Calculated properties

| compound | system | method | remark | result |
|---|---|---|---|---|
| Al GB diffusion in fcc Ir (along the Σ3(112)[1-10] STGB) | - | r2SCAN | this method missed its lab check | energy barrier for migration along [1-10] of the pair formed by Al on an Ir site and an Ir vacancy 1.57 eV; energy barrier for migration along [11-1] of the pair formed by Al on an Ir site and an Ir vacancy 1.83 eV; Em of the Al interstitial/interstitialcy along [1-10] 1.65 eV |
| Al diffusion along the coincidence interface of Ir(111) with Ti-terminated TiN(111) | matched at 16:13 surface cells, rotated by 13.9°, TiN strained by 0.8% and 0.8% | RPBE | the same calculation in r2SCAN missed its lab check; an idealized interface; metastable, as the host can rebuild around the defect | energy barrier for migration along [-101] of the pair formed by Al on an Ir site and an Ir vacancy 2.45 eV; energy barrier for migration along [1-21] of the pair formed by Al on an Ir site and an Ir vacancy 2.45 eV |